Simulation summary

r2SCAN+rVV10 predicts that Rb2SnS2 (space group Pm) has a volumetric mass density of 3.41 g/cc, a decomposition energy (negative if stable) of 179 meV/atom and a cohesive energy E_c of 3.22 eV/atom.

rev-vdW-DF2 predicts that In3SnPSe3 (space group P3m1) has a volumetric mass density of 5.17 g/cc and a decomposition energy (negative if stable) of 47 meV/atom.

r2SCAN+rVV10 gives HgCdS2 (space group R-3m) a volumetric mass density of 6.03 g/cc, a decomposition energy (negative if stable) of 106 meV/atom and a cohesive energy E_c of 2.46 eV/atom.

DFT-r2SCAN gives tetragonal Hf1 Ra1 S3 (space group I4/mcm) a volumetric mass density of 6.58 g/cc, a decomposition energy (negative if stable) of -10 meV/atom and a cohesive energy E_c of 5.45 eV/atom.

DFT-r2SCAN predicts that orthorhombic Cs6 Mo1 O12 W2 (space group Fddd) has a volumetric mass density of 4.58 g/cc, a decomposition energy (negative if stable) of 16 meV/atom and a cohesive energy E_c of 5.18 eV/atom.

r2SCAN+rVV10 gives orthorhombic Be1 Ca1 Si2 (space group Cmcm) a volumetric mass density of 2.60 g/cc, a decomposition energy (negative if stable) of 67 meV/atom, a cohesive energy E_c of 4.23 eV/atom and an electronic DOS g(E_F) of 0.20 per eV per atom.

r2SCAN+rVV10 predicts that Cs2InAlCl6 (space group Fm-3m) has a volumetric mass density of 3.45 g/cc, a decomposition energy (negative if stable) of 47 meV/atom and a cohesive energy E_c of 3.51 eV/atom.

rev-vdW-DF2 predicts that NaAsS2 (space group Cc) has a volumetric mass density of 2.91 g/cc and a decomposition energy (negative if stable) of -51 meV/atom. As measured, NaAsS2 (monoclinic, P21/c) has a density of 2.86 g/cm³ (directly measured density).

r2SCAN+rVV10 gives monoclinic ordered Sn₂.₅Si₀.₅O₆P (space group Cc) a volumetric mass density of 4.49 g/cc and a cohesive energy E_c of 5.21 eV/atom.

DFT-r2SCAN predicts that tetragonal Al1 Th2 (space group I4/mcm) has a volumetric mass density of 9.63 g/cc, a decomposition energy (negative if stable) of -6 meV/atom, a cohesive energy E_c of 5.41 eV/atom and an electronic DOS g(E_F) of 0.97 per eV per atom. In experiments on it, the density is 9.604 g/cm³ (X-ray density).

DFT-r2SCAN gives tetragonal O8 Ta1 Y1 Zr2 (space group I-42m) a volumetric mass density of 6.81 g/cc, a decomposition energy (negative if stable) of 41 meV/atom and a cohesive energy E_c of 7.46 eV/atom.

DFT-PBE predicts that CsCl-type ruthenium monosilicide has a volumetric mass density of 8.47 g/cc, a decomposition energy (negative if stable) of 7 meV/atom, a cohesive energy E_c of 6.29 eV/atom and an electronic DOS g(E_F) of 0.14 per eV per atom. When RuSi (Pm-3m) is measured, the density is 8.5 g/cm³ (β, B2).

DFT-PBEsol gives Ba7Mg26P7 (space group P4/mmm) a volumetric mass density of 2.87 g/cc and an electronic DOS g(E_F) of 0.61 per eV per atom.

r2SCAN+rVV10 gives triclinic Au2 O12 S3 (space group P-1) a volumetric mass density of 3.71 g/cc and a cohesive energy E_c of 3.92 eV/atom.

DFT-r2SCAN predicts that monoclinic CH₂N₂ (space group P2₁) has a volumetric mass density of 1.57 g/cc, a decomposition energy (negative if stable) of 69 meV/atom and a cohesive energy E_c of 4.50 eV/atom.

DFT-r2SCAN gives LaOs2Al2B (space group P4/mmm) a volumetric mass density of 9.58 g/cc, a decomposition energy (negative if stable) of -33 meV/atom, a cohesive energy E_c of 6.18 eV/atom and an electronic DOS g(E_F) of 0.31 per eV per atom.

DFT-r2SCAN predicts that tetragonal Al7 P1 Sr1 (space group I4mm) has a volumetric mass density of 3.06 g/cc, a decomposition energy (negative if stable) of 172 meV/atom, a cohesive energy E_c of 3.53 eV/atom and an electronic DOS g(E_F) of 0.41 per eV per atom.

DFT-r2SCAN gives orthorhombic Cu1 F2 O2 Ta1 (space group Cmcm) a volumetric mass density of 6.64 g/cc and a cohesive energy E_c of 5.77 eV/atom.

DFT-r2SCAN gives tetragonal Au1 Cu2 Se4 Ta1 (space group P-42m) a volumetric mass density of 7.00 g/cc, a decomposition energy (negative if stable) of 13 meV/atom and a cohesive energy E_c of 4.19 eV/atom.

r2SCAN+rVV10 predicts that triclinic Be5 F16 K3 Li3 (space group P-1) has a volumetric mass density of 2.20 g/cc and a cohesive energy E_c of 4.87 eV/atom.

DFT-r2SCAN predicts that tetragonal Ca1 Li2 P2 (space group I4/mmm) has a volumetric mass density of 2.25 g/cc, a decomposition energy (negative if stable) of 18 meV/atom, a cohesive energy E_c of 3.36 eV/atom and an electronic DOS g(E_F) of 0.03 per eV per atom.

DFT-r2SCAN gives monoclinic F7 Pb2 Rh1 (space group P2₁/c) a volumetric mass density of 7.40 g/cc, a decomposition energy (negative if stable) of -40 meV/atom and a cohesive energy E_c of 4.02 eV/atom.

DFT-r2SCAN predicts that monoclinic B1 N2 P1 (space group P2₁) has a volumetric mass density of 3.08 g/cc, a decomposition energy (negative if stable) of 212 meV/atom and a cohesive energy E_c of 5.43 eV/atom.

r2SCAN+rVV10 predicts that monoclinic B2 Ca1 O6 Zr1 (space group C2/m) has a volumetric mass density of 4.05 g/cc, a decomposition energy (negative if stable) of 38 meV/atom and a cohesive energy E_c of 6.97 eV/atom.

r2SCAN+rVV10 predicts that orthorhombic As2 K2 Pt1 (space group Cmcm) has a volumetric mass density of 5.28 g/cc, a decomposition energy (negative if stable) of 174 meV/atom, a cohesive energy E_c of 3.24 eV/atom and an electronic DOS g(E_F) of 0.69 per eV per atom.

DFT-r2SCAN gives orthorhombic O7 P2 Pb1 (space group P2₁2₁2₁) a volumetric mass density of 4.51 g/cc, a decomposition energy (negative if stable) of 81 meV/atom and a cohesive energy E_c of 4.84 eV/atom.

r2SCAN+rVV10 gives 1T-zirconium disulphide a volumetric mass density of 3.76 g/cc and a cohesive energy E_c of 5.84 eV/atom. Experiment gives it a density of 3.82 g/cm³ (hexagonal, theoretical density) and a cohesive energy of 5.98 eV per atom (heats of formation).

r2SCAN+rVV10 gives CsLaGeTe4 (space group P21) a volumetric mass density of 5.22 g/cc, a decomposition energy (negative if stable) of 2 meV/atom and a cohesive energy E_c of 3.79 eV/atom.

rev-vdW-DF2 gives trigonal Ga1 I5 Pb2 (space group P3m1) a volumetric mass density of 5.66 g/cc.

r2SCAN+rVV10 gives hexagonal Hg1 Rb6 Te4 (space group P6₃mc) a volumetric mass density of 4.25 g/cc, a decomposition energy (negative if stable) of -23 meV/atom and a cohesive energy E_c of 2.52 eV/atom.

DFT-r2SCAN gives trigonal Al4 O9 Sb2 (space group P-3c1) a volumetric mass density of 4.31 g/cc, a decomposition energy (negative if stable) of 33 meV/atom and a cohesive energy E_c of 5.66 eV/atom.

DFT-r2SCAN predicts that trigonal Cd2 Cs1 Hg2 La1 (space group P-3m1) has a volumetric mass density of 7.31 g/cc, a decomposition energy (negative if stable) of 31 meV/atom, a cohesive energy E_c of 1.63 eV/atom and an electronic DOS g(E_F) of 0.74 per eV per atom.